First-principles data

crystal; functional; remark; result
InS(100)/InSe(0001) (P63/mmc) heterointerface; r2SCAN+rVV10 with HSE06 band edges; -; "valence offset (film less substrate) -1.65 eV; conduction offset (film less substrate) -0.885 eV"
SrHfO3(010)/Ba2ZnAs2(110) heterointerface; r2SCAN+rVV10 with HSE06 band edges; -; "valence offset (film less substrate) -3.84 eV; conduction offset (film less substrate) 0.785 eV"
Na2O(110)/SrS(100) heterointerface; r2SCAN+rVV10 with HSE06 band edges; -; "valence offset (film less substrate) -0.657 eV; conduction offset (film less substrate) -0.481 eV"
F-43m ZnSe(110) on R-3m B(11-20), fit 2; r2SCAN+rVV10 with HSE06 band edges; -; "valence offset (film less substrate) -1.23 eV; conduction offset (film less substrate) -0.936 eV"
Bi2O2Se(103)/InGaP2(100) [zincblende (110)] heterointerface; r2SCAN+rVV10 with HSE06 band edges; -; "valence offset (film less substrate) -0.662 eV; conduction offset (film less substrate) -1.49 eV"
Au2O3(010)/SrBi2O4(100) heterointerface; r2SCAN+rVV10 with HSE06 band edges; -; "valence offset (film less substrate) 0.660 eV; conduction offset (film less substrate) -0.373 eV"
LiC(011)/In4Sn3O12(001) heterointerface; r2SCAN+rVV10 with HSE06 band edges; -; "valence offset (film less substrate) 0.561 eV; conduction offset (film less substrate) 2.42 eV"
rhombohedral Ga2O3(01-12)/SrCaGe(001) heterointerface, lattice match 2; r2SCAN+rVV10 with HSE06 band edges; -; "valence offset (film less substrate) -4.78 eV; conduction offset (film less substrate) -1.01 eV"
I4/mcm BaTe2(100) on F-43m InAs(111)A; r2SCAN+rVV10 with HSE06 band edges; -; "valence offset (film less substrate) 0.662 eV; conduction offset (film less substrate) 1.45 eV"
tetragonal PbTiO3(100)/AlInAs2(112) [zincblende (110)] heterointerface, lattice match 2; r2SCAN+rVV10 with HSE06 band edges; -; "valence offset (film less substrate) -1.90 eV; conduction offset (film less substrate) -0.438 eV"
SrSb2O6(10-12)/MgTiO3(01-12) heterointerface; r2SCAN+rVV10 with HSE06 band edges; -; "valence offset (film less substrate) -1.09 eV; conduction offset (film less substrate) -1.51 eV"
Pnma ThSe2(100) on F-43m InSb(110); r2SCAN+rVV10 with HSE06 band edges; -; "valence offset (film less substrate) -0.387 eV; conduction offset (film less substrate) 0.575 eV"
HfSiO4(100)/Y2SiO5(10-1) heterointerface; r2SCAN+rVV10 with HSE06 band edges; -; "valence offset (film less substrate) -0.217 eV; conduction offset (film less substrate) 0.513 eV"
Sr2B2O5(001)/BaSb2O6(10-11) heterointerface, lattice match 2; r2SCAN+rVV10 with HSE06 band edges; -; "valence offset (film less substrate) 0.773 eV; conduction offset (film less substrate) 2.08 eV"
BaMg2P2(0001)/Ba4Sb2O(001) heterointerface; r2SCAN+rVV10 with HSE06 band edges; -; "valence offset (film less substrate) -0.771 eV; conduction offset (film less substrate) 0.0297 eV"
hexagonal GaN(10-10)/AgTaF6(001) heterointerface; r2SCAN+rVV10 with HSE06 band edges; -; "valence offset (film less substrate) 2.38 eV; conduction offset (film less substrate) 0.379 eV"
CdTe(110)/HgCdO2(100) heterointerface; r2SCAN+rVV10 with HSE06 band edges; -; "valence offset (film less substrate) 1.32 eV; conduction offset (film less substrate) 0.760 eV"
InGaSb2(100) [zincblende (110)]/BeO(10-10) heterointerface; r2SCAN+rVV10 with HSE06 band edges; -; "valence offset (film less substrate) 4.35 eV; conduction offset (film less substrate) -5.14 eV"
TlBiS2(0001)/hexagonal MoTe2(0001) heterointerface; r2SCAN+rVV10 with HSE06 band edges; -; "valence offset (film less substrate) 0.840 eV; conduction offset (film less substrate) 0.0284 eV"
F-43m GaN(110) on Fm-3m KF(100); r2SCAN+rVV10 with HSE06 band edges; -; "valence offset (film less substrate) 3.64 eV; conduction offset (film less substrate) -1.75 eV"
NaCl(100)/Cu3TaSe4(100) heterointerface; r2SCAN+rVV10 with HSE06 band edges; -; "valence offset (film less substrate) -2.77 eV; conduction offset (film less substrate) 1.52 eV"
SrCl2(110)/SrTiO3(110) heterointerface; r2SCAN+rVV10 with HSE06 band edges; -; "valence offset (film less substrate) -0.747 eV; conduction offset (film less substrate) 2.56 eV"
La2Hf2O7(110)/AlSb(110) heterointerface; r2SCAN+rVV10 with HSE06 band edges; -; "valence offset (film less substrate) -2.97 eV; conduction offset (film less substrate) 1.38 eV"
LaOF(100)/CoF2(100) heterointerface; r2SCAN+rVV10 with HSE06 band edges; -; "valence offset (film less substrate) 0.287 eV; conduction offset (film less substrate) 1.71 eV"
SrS2(100)/CuGaS2(101) heterointerface; r2SCAN+rVV10 with HSE06 band edges; -; "valence offset (film less substrate) 0.176 eV; conduction offset (film less substrate) 0.368 eV"
GaSb(110)/Cu3VSe4(110) heterointerface; r2SCAN+rVV10 with HSE06 band edges; -; "valence offset (film less substrate) 0.678 eV; conduction offset (film less substrate) -0.404 eV"
MnO(100)/Rh2S3(100) heterointerface; r2SCAN+rVV10 with HSE06 band edges; -; "valence offset (film less substrate) -0.642 eV; conduction offset (film less substrate) 1.22 eV"
Mg2Si(111)/Ge(111) heterointerface; r2SCAN+rVV10 with HSE06 band edges; -; "valence offset (film less substrate) -0.599 eV; conduction offset (film less substrate) -0.732 eV"
SrF2(111)/RbDyS2(0001) heterointerface; r2SCAN+rVV10 with HSE06 band edges; 4f levels left out; "valence offset (film less substrate) -6.86 eV; conduction offset (film less substrate) -0.931 eV"
ZnSb(100)/GaAs(100) heterointerface; r2SCAN+rVV10 with HSE06 band edges; -; valence offset (film less substrate) 0.786 eV
P-4m2 CdZnTe2(100) [zincblende (110)] on I-42d CuGaSe2(110); r2SCAN+rVV10 with HSE06 band edges; -; "valence offset (film less substrate) -0.0905 eV; conduction offset (film less substrate) 0.0749 eV"
CuAlSe2(101)/InP(110) heterointerface; r2SCAN+rVV10 with HSE06 band edges; -; "valence offset (film less substrate) -0.0615 eV; conduction offset (film less substrate) 0.866 eV"